Calculated properties

According to HSE06, ordered Mg0.2Hg0.4Zn0.4Te (R3m) (R3m order with 29% unlike pairs) (remark: doubtful: it includes the strain energy of another functional's geometry) has a relative energy vs. the R3m ordering with 43% heteroatomic pairs of -0.011 meV/atom.